YCo2As2 (I4/mmm); HSE03; magnetic moment: 0.40 μB per atom
lanthanum orthoferrite (Imma), -1.6% equibiaxial strain in (001); DFT-PBEsol; magnetic moment: 0.56 μB per atom; vs measured: unstrained LaFeO3 (orthorhombic perovskite, Pnma): saturation moment per atom = 0.0088 μB (single crystal, in a saturating field, weak ferromagnetic moment of canted antiferromagnet, bulk)
Ru<sub>6</sub>TiGe<sub>6</sub> (P6/mmm), lattice parameters set to TiCo<sub>6</sub>Ge<sub>6</sub> values; r2SCAN+rVV10; magnetic moment: 0.11 μB per atom
Ga<sub>2</sub>HgMnSr (P4/mmm); vdW-DF; magnetic moment: 0.19 μB per atom
ErOH (F-43m); DFT-HSE06; magnetic moment: 1.00 μB per atom
MnBeZn2S4 (I-42m), on the lattice of MgBeZn2S4; DFT-HSE06; magnetic moment: 0.62 μB per atom
Ti<sub>2</sub>Co<sub>3</sub>S<sub>2</sub> (R-3m), lattice parameters set to Co<sub>3</sub>Sn<sub>2</sub>S<sub>2</sub> values; DFT (LDA); magnetic moment: 0.12 μB per atom
CoPt<sub>2</sub>TiGe<sub>2</sub> (P-6m2); DFT-PBEsol; magnetic moment: 0.15 μB per atom
PtCoO<sub>3</sub> (Cmmm); WC; magnetic moment: 0.38 μB per atom
Al<sub>2</sub>Mn<sub>5</sub>C<sub>3</sub> (R-3m); DFT-PBEsol; magnetic moment: 0.80 μB per atom
Cr<sub>2</sub>CoSe<sub>4</sub> (C2/m), +3% equibiaxial strain in (001); vdW-DF-C09; magnetic moment: 1.00 μB per atom
Pd<sub>3</sub>V (P6<sub>3</sub>/mmc), -0.75% equibiaxial strain in (0001); DFT-HSE06; magnetic moment: 0.45 μB per atom
Fe<sub>2</sub>WNb<sub>3</sub> (P4/mmm); DFT-r2SCAN; magnetic moment: 0.39 μB per atom
Ni<sub>4</sub>Co<sub>2</sub>Fe<sub>3</sub>Mn (Pmm2); DFT-r2SCAN; magnetic moment: 1.89 μB per atom
MnTa3B4 (Pmm2), on the lattice of TiTa3B4; DFT-r2SCAN; magnetic moment: 0.30 μB per atom
CoW<sub>6</sub>Ta (P4/mmm); rev-vdW-DF2; magnetic moment: 0.19 μB per atom